DFT results

bismuth ruthenium aluminum oxide Bi2RuAlO6 in No. 148 by LAK -> net spin moment 0.1 μB per atom
PdCo in P-3m1 by DFT-PBE (remark: not the ground state) -> net spin moment 0.0 μB per atom; vs experiment: PdCo (phase not stated): saturation moment per atom 1.16 μB
Fe-Co-Pt compound FeCoPt2 in No. 47 by WC -> net spin moment 0.5 μB per atom
Ge1 O4 V1 in No. 65 by revPBE -> net spin moment 0.2 μB per atom
magnesium manganese selenide Mg2MnSe3 in No. 12, +2% biaxial strain in the (100) plane, other dimensions held by DFT (LDA) -> net spin moment 0.0 μB per atom
magnesium manganese telluride MgMnTe2 in No. 8 by DFT-PBEsol -> net spin moment 0.0 μB per atom
Hf-V-Ga compound HfVGa4 in No. 47 by DFT-PBE -> net spin moment 0.2 μB per atom
Ca2TiMnO6 in P4/mmm by RPBE (remark: not the ground state) -> net spin moment 0.3 μB per atom
Fe2Ni in Fd-3m by DFT-r2SCAN -> net spin moment 2.0 μB per atom
magnesium iron oxide Mg4Fe2O7 in No. 64 by DFT-r2SCAN -> net spin moment 0.0 μB per atom
KErH2 in P-3m1, on the lattice of KLaH2 by DFT-r2SCAN -> net spin moment 0.8 μB per atom
MgP2TiS6, sheet by HSEsol (remark: not the ground state) -> net spin moment 0.2 μB per atom
stannite Cu2FeSnS4 by DFT-r2SCAN -> net spin moment 0.5 μB per atom
Mn-Pd-Ni compound MnPdNi2 in No. 47 by DFT (LDA) -> net spin moment 0.0 μB per atom
cesium manganese phosphide CsMnP in No. 129, spins alternating (100) planes by DFT-PBEsol -> net spin moment 0.0 μB per atom
Mn-Fe-Ni compound MnFe3Ni4 in No. 10, -1.5% biaxial strain in the (001) plane by AM05 -> net spin moment 1.4 μB per atom
Ti-Co-Ni compound TiCo2Ni in No. 123, -1.6% biaxial strain in the (100) plane by DFT-r2SCAN (remark: doubtful) -> net spin moment 0.4 μB per atom
NiAs-type CrSb in P63/mmc, started as P63/mmc by DFT-PBE (remark: doubtful: a reported test of magnetic order or of stability may not show what is said of it) -> net spin moment 1.4 μB per atom
hafnium chromium nitride Hf4CrN5 in No. 87, -3% biaxial strain in the (001) plane by DFT-PBE -> net spin moment 0.2 μB per atom
sodium manganese fluoride Na2MnF6 in No. 225 by DFT-r2SCAN -> net spin moment 0.3 μB per atom
I1 Mo1 P1 in No. 187 by r2SCAN+rVV10 -> net spin moment 0.4 μB per atom
VBi2CrO6 in C2/c by PBE+U -> net spin moment 0.5 μB per atom
perovskite NaNiF3 by PBE+U -> net spin moment 0.0 μB per atom; vs experiment: NaNiF3 (phase not stated): saturation moment per atom 0.0118 μB (in a saturating field, 77 K, weak ferromagnetic moment of canted antiferromagnet)
silver chromium tungsten sulfide AgCrWS4 in No. 10 by DFT-r2SCAN -> net spin moment 0.2 μB per atom